Calculations on Nb2Mo3N5 (#187) with PBEsol yield a single-crystal elastic constant C33 of 766.9 GPa, a single-crystal elastic constant C44 of 161.8 GPa, a VRH Poisson's ratio of 0.265, a speed of sound (longitudinal, polycrystalline) of 8.425 km/s, a transverse wave speed cT in a polycrystalline solid of 4.761 km/s and a Debye temperature from elastic constants of 726.9 K.
Calculations on Hf3TiCN3 (I4mm) with PBEsol yield a single-crystal elastic constant C33 of 562.0 GPa, a single-crystal elastic constant C44 of 159.4 GPa, a VRH Poisson's ratio of 0.219, a speed of sound (longitudinal, polycrystalline) of 6.628 km/s, a transverse wave speed cT in a polycrystalline solid of 3.976 km/s and a Debye temperature from elastic constants of 585.7 K.